With r2SCAN, we obtain for GaCuCs₂P₂ [P4₂/m, #84] a crystal density of 4.35 g/cc, an energy above the convex hull of competing phases of 34 meV/atom and a cohesive energy of 2.95 eV per atom.

Calculations on Ta₄Au₂N₃ [P6₃/mmc, #194] with r2SCAN yield a crystal density of 16.42 g/cc, an energy above the convex hull of competing phases of 60 meV/atom, a cohesive energy of 6.78 eV per atom and a DOS at EF of 0.13 per eV per atom.

With r2SCAN+U, we obtain for Fe₁₄Ca₄O₂₅ [P321, #150] a crystal density of 4.49 g/cc and an energy above the convex hull of competing phases of 17 meV/atom.

In the lab, Mo2C (cph (L'_3), P63/mmc) shows a density of 9.18 g/cm³ (293 K). In the lab, Mo2C (β, hexagonal, P63/mmc) shows a cohesive energy of 7.18 eV per atom (atomization energy from thermochemical data at 298 K). Calculations on dimolybdenum carbide [I4₁/amd, #141] with r2SCAN yield a crystal density of 9.17 g/cc, a cohesive energy of 6.34 eV per atom and a DOS at EF of 0.425 per eV per atom.

With r2SCAN+rVV10, we obtain for NbGaSb [P4/nmm] a crystal density of 8.24 g/cc, an energy above the convex hull of competing phases of 39 meV/atom, a cohesive energy of 4.53 eV per atom and a DOS at EF of 0.43 per eV per atom.

Calculations on Ni2Pt3Ag2 [I4/mmm] with r2SCAN yield a crystal density of 14.98 g/cc, an energy above the convex hull of competing phases of 18 meV/atom, a cohesive energy of 4.67 eV per atom and a DOS at EF of 0.76 per eV per atom.

Calculations on WHf₂Si₂ [P4/mbm, #127] with r2SCAN yield a crystal density of 12.01 g/cc, an energy above the convex hull of competing phases of -8 meV/atom, a cohesive energy of 6.75 eV per atom and a DOS at EF of 0.25 per eV per atom.

Calculations on Ca2ZnTiO5 [Pnma] with r2SCAN+rVV10 yield a crystal density of 4.11 g/cc, an energy above the convex hull of competing phases of 42 meV/atom and a cohesive energy of 5.82 eV per atom.

Calculations on Cd₂Os₂Zr₃ [I4/mmm, #139] with r2SCAN yield a crystal density of 10.78 g/cc, an energy above the convex hull of competing phases of 34 meV/atom, a cohesive energy of 5.45 eV per atom and a DOS at EF of 0.60 per eV per atom.

Calculations on Ba2Sr2Ti2Nb4O13 [Fmm2] with r2SCAN yield a crystal density of 5.96 g/cc, an energy above the convex hull of competing phases of 63 meV/atom, a cohesive energy of 6.46 eV per atom and a DOS at EF of 0.11 per eV per atom.

With r2SCAN, we obtain for Hf₆C₅ [C2/m, #12] (no spin) a crystal density of 12.51 g/cc, a cohesive energy of 7.97 eV per atom and a DOS at EF of 0.206 per eV per atom.

In the lab, FeAsO4 (monoclinic, P21/c) shows a density of 4.32 g/cm³ (single crystal, specific gravity). Calculations on ferric arsenate [P3₁21, #152] with r2SCAN+U yield a crystal density of 3.66 g/cc and an energy above the convex hull of competing phases of 24 meV/atom.

Calculations on CuP2O6 [P2/c] with r2SCAN+U+rVV10 yield a crystal density of 3.44 g/cc and an energy above the convex hull of competing phases of 40 meV/atom.

Calculations on Ga₃Pd₄La₂ [Cmce, #64] with r2SCAN yield a crystal density of 8.78 g/cc, an energy above the convex hull of competing phases of 38 meV/atom, a cohesive energy of 4.49 eV per atom and a DOS at EF of 0.64 per eV per atom.

With r2SCAN+rVV10, we obtain for InNi₂Si₂ [I4/mmm, #139] a crystal density of 6.58 g/cc, an energy above the convex hull of competing phases of 251 meV/atom, a cohesive energy of 4.56 eV per atom and a DOS at EF of 0.45 per eV per atom.

With r2SCAN+rVV10, we obtain for cesium tungstate [Fmm2, #42] a crystal density of 5.40 g/cc, an energy above the convex hull of competing phases of 60 meV/atom and a cohesive energy of 5.39 eV per atom.